| compound | space group | theory | N_5d(E_F) of La in states/(eV·La atom) | N_4f(E_F) of La in states/(eV·La atom) | N_5d(E_F) of Ir in states/(eV·Ir atom) | N_5s(E_F) of In in states/(eV·In atom) | N_5p(E_F) of In in states/(eV·In atom) |
|---|---|---|---|---|---|---|---|
| LaIrIn | P-62m | DFT-r2SCAN | 0.79 | 0.12 | 0.58 | 0.058 | 0.76 |